{"compound": "orthorhombic tridymite (SiO2)", "space_group": "C2221", "system": "(1 1 0) face, 4.4 Å thick film", "method": "DFT (r2SCAN)", "electron affinity χ [eV]": 2.32, "measured": "SiO2 (phase not stated): electron affinity 0.9 eV"}
{"compound": "L10 AuCu", "method": "DFT-PBE", "density of states N(E) averaged over approximately E_F ± 0.2 eV [states/eV per atom]": 0.292, "avg. Fermi velocity v_F [10⁵ m/s]": 11.63}